Calculated properties

| formula | system | method | remark | result |
|---|---|---|---|---|
| monoclinic HfO<sub>2</sub> | C substitutional on O (C<sub>O</sub>), 4-fold Hf-coordinated O site, mean distance 2.20 Å, total magnetic moment 0 μB for q = 0 and 1 μB for q = -1 | DD-r²SCAN | one charge is never the lowest (negative U); a lower electronic state was found; such values missed their lab check | relaxation energy (charge 0, from the geometry of charge -1) 2.01 eV |
| β-Si<sub>3</sub>N<sub>4</sub> | O substitutional on N (O<sub>N</sub>), 3-fold Si-coordinated N site, mean distance 1.73 Å, total magnetic moment 0 μB for q = +1 and 1 μB for q = 0 | HSE06 | one charge is never the lowest (negative U); from an extrapolated curve; such values missed their lab check | relaxation energy (charge 0, from the geometry of charge +1) 2.64 eV |